Simulation summary

Q: What does r2SCAN+rVV10 give for C5H6F6O2 (P1)?
A: The computed direct gap Eg^dir is 6.29 eV.

Task: estimate the DFT-r2SCAN result for Ru2AlGe (Fm-3m).
Answer: intraband plasma frequency 6.57 eV, Fermi-surface rms average of vF 6.88 ×10⁵ m/s and figure of merit ρ0λ 9.37 ×10⁻¹⁶ Ω m²

Q: What does DFT-r2SCAN give for Sr2PdPtGa4 (Amm2)?
A: The resistivity × MFP, worst axis is 20.8 ×10⁻¹⁶ Ω m².

Q: What does r2SCAN+rVV10 give for C14H20ClN (P21)?
A: The H–N nearest-neighbor distance is 1.05 Å, the C–H nearest-neighbor distance is 1.08 Å, the shortest C–C distance is 1.39 Å and the H–Cl nearest-neighbor distance is 2.07 Å.

Q: What does r2SCAN+U give for Mg2CrF6 (P42/mnm)?
A: The magnetisation μ0M is 0.45 T.

Q: What does DFT-r2SCAN give for Sr2AgAu3 (Cm)?
A: The R(450 nm) is 54 %, the R(550 nm) is 55 %, the R(633 nm) is 46 % and the R(650 nm) is 44 %.

Q: What does DFT-r2SCAN give for CuAg14Ge (Amm2)?
A: The 4p orbital population per Ge atom (occupied states) is 3.2 and the barycentre of the filled part of the Ge 4p band referenced to the Fermi energy is -3.43 eV.

Task: estimate the DFT-r2SCAN result for MgGaN (P4/nmm).
Answer: B0 115 GPa

Task: estimate the DFT-r2SCAN result for La2MgNi3P4 (P-4m2).
Answer: 5d orbital population per La atom (occupied states) 2.3, 4f orbital population per La atom (occupied states) 0.3, barycentre of the filled part of the La 4f band referenced to the Fermi energy -2.19 eV, 3d orbital population per Ni atom (occupied states) 8.9, barycentre of the filled part of the Ni 3d band referenced to the Fermi energy -2.31 eV and 3p orbital population per P atom (occupied states) 3.8

Q: What does r2SCAN+rVV10 shifted to the HSE06 gap give for RaHoAgS3 (C2/m) (remark: 4f levels left out)?
A: The computed energy difference ΔE (absorption onset minus band gap) is 0.70 eV, the direct optical absorption onset E_onset at 10 μm⁻¹ is 3.52 eV, the coefficient of direct absorption for 589 nm light is 0.011 per μm and the ideal PCE at 0.5 μm absorber thickness (direct transitions only) is 10.8 %.

Task: estimate the DFT-r2SCAN result for Cu2IrGa (F-43m).
Answer: intraband plasma frequency 6.81 eV, Fermi-surface rms average of vF 8.08 ×10⁵ m/s and figure of merit ρ0λ 8.93 ×10⁻¹⁶ Ω m²

Task: estimate the DFT-r2SCAN result for CoNiRh2 (I-4m2).
Answer: E_f 0.0 eV/atom

Q: What does DFT-r2SCAN give for Ba5Ag2Zn (I4/mcm)?
A: The magnetisation μ0M is 0.006 T and the electron spin polarisation at εF is -31 %.

Q: What does r2SCAN+rVV10 give for La6GeP2Te3 (C2/m)?
A: The density of states at the Fermi level with spin-orbit coupling is 0.40 per eV per atom.

Q: What does DFT-r2SCAN give for Rb2CuZnF6 (P4/mmm)?
A: The magnetization M is 0.0 μB/atom.

Q: What does DFT-r2SCAN give for CsOsTeO6 (Imma)?
A: The effective mass of electrons is 1.20 m_0.